- C14H18Cu2N2O14 in P-1, (010) surface, top layer half a plane of H, then HO (out of HO2N), CuO (out of CuCHO), O, HO, O (out of HO) and 2 C, from the bulk band edges: r2SCAN+rVV10 ionization energy 6.40 eV
- ordered Mg0.5Zn0.5Se in R3m, (10-14) surface, top layer half a plane of MgZn, then 2 Se, from the bulk band edges: HSE ionization energy 6.32 eV
- Ge4SiS6 in Cc, (100) surface, ending in S over Ge, from the bulk band edges: HSE ionization energy 5.92 eV
- CdPb6TeO10 in C222_1, (001) surface, top layer half a plane of O, then O and PbTe, from the bulk band edges: r²SCAN ionization energy 6.45 eV